First-principles data

Formula & Space group & System & Method & Calculated energy gap [eV] \\
\hline
C$_{13}$H$_{10}$N$_{4}$O$_{5}$ & C2 & under an applied pressure of 1 GPa & HISS & 3.16 \\
InCu$_{2}$AgPd$_{2}$ & P$\bar{6}$m2 & lattice parameters set to Ni$_{2}$AgCu$_{2}$In values & optB88-vdW & 0.00 \\
Au$_{7}$PtHf & Imm2 & - & SG4 & 0.00 \\
Ru$_{2}$Cr & C2/m & +1.2% (001) biaxial strain & BLYP & 0.00 \\